Formula  Symmetry  Case  Theory  Remark  Substitution energy E_sub [eV]
VCo3Si5  I-4m2  Pd substituting for Co (next to 8 Si), 1 in 12  DFT (r2SCAN)  -  0.15
AlPt9Ta2  P4/mmm, tetragonal  niobium on the tantalum site, 1/4 substitution  WC  doubtful: it includes the strain energy of another functional's geometry  0.17
NbZr3O  R-3m, rhombohedral  nitrogen on the oxygen site, 1/7 substitution  GAM  doubtful: it includes the strain energy of another functional's geometry  1.89
Fe11Si5  Pm-3m  Cu substituting for Fe (next to 3 Fe and 5 Si), 1 in 22  PET-OMat-S (machine-learned potential)  -  1.00
chalcopyrite InAgS2  I-42d, tetragonal  silicon on the silver site, 1/10 substitution  DFT (PBEsol)  -  1.92
Ga3InAs4  Pm, monoclinic  aluminum on the gallium site (site 1 of 3), 1/12 substitution  DFT (r2SCAN)  -  -0.37
Al4Ga3InAs8  Cm, monoclinic  selenium on the arsenic site (site 5 of 8), 1/24 substitution  DFT (r2SCAN)  doubtful  0.67
La3RhAg2In3  P31m  Zn substituting for In, 1 in 9  BEEF-vdW  -  0.39